First-principles data

1. Ag2InGaTe4 (100) (I-42m), thickness t = 6.3 Å: WC ionization energy 4.66 eV
2. CdZn2S2Te (11-20) (P3m1), thickness t = 10.2 Å: SG4 ionization energy 5.23 eV
3. MgSnSi2O6, neutral v_O center (next to 1 Mg and 2 Si) in a sheet, cell size N_atoms = 30: DFT (PBEsol) (remark: doubtful) ionization energy 3.48 eV
4. monoclinic scandium oxyfluoride (010) (P21/c), thickness t = 5.1 Å: DFT (PBEsol) ionization energy 3.86 eV
5. Cs2OsO2F4 (010) (C2/m), thickness t = 9.5 Å: hybrid DFT (HSE06) ionization energy 6.19 eV
6. platinum disulfide (PtS2), 2D slab: LAK ionization energy 6.77 eV
7. Rb2Au2SeTe (Amm2), (010) surface, 10.5 Å film: SG4 (remark: doubtful: the cells may differ in a second way, such as a distortion that only some of them made, so their differences needn't come from the stated change) ionization energy 4.04 eV
8. BeHgZn2S4 (R3m), (11-20) surface, 9.4 Å film: hybrid DFT (HSE06) ionization energy 6.40 eV
9. Ag2ClBr (010) (Fmm2), thickness t = 5.9 Å: DFT (r2SCAN) ionization energy 6.22 eV
10. K2Mg2Si2O7 (P-31m), (10-10) surface, 4.4 Å film: DFT (r2SCAN) ionization energy 4.37 eV
11. KHgS (001) (C2/m), thickness t = 7.1 Å: optB88-vdW ionization energy 3.37 eV
12. Sb2SSeI2 (Pm), sheet, 2 layers: PBEsol+D3(BJ) (remark: doubtful) ionization energy 5.61 eV
13. AlSiCN (11-20) (P3m1), thickness t = 10.8 Å: MVS ionization energy 5.55 eV
14. Hf2ZrSiC4 (P3m1), (11-20) surface, 7.0 Å film: HSE12s ionization energy 3.97 eV
15. PtOF2, Cl_F center (2-fold site) in a sheet, 1-in-16 replacement: N12-SX (remark: doubtful) ionization energy 9.69 eV
16. Zr2TiSe6 (P-31m), sheet, 1 layer: r2SCAN+D3(BJ) ionization energy 5.76 eV